formula  symmetry  theory  calculated E_gap [eV]
monoclinic Cd2 Hg4 Se1 Te5  Cm  M06-SX  0.42